[DFT (LDA)] PtAu (P-6m2) (remark: doubtful): density of states within about 0.2 eV of the Fermi energy = 0.511 states/eV per atom
[DFT-PBEsol] Sc4TiN4P (Cm), (100) in-plane biaxial strain of -1.5%: length of lattice vector a = 10.76 Å, lattice parameter b = 3.135 Å, unit cell dimension c = 8.008 Å, crystal density = 4.413 g cm⁻³, average nearest-neighbor distance = 2.161 Å, shortest Sc–X distance (X in the first shell) = 2.125 Å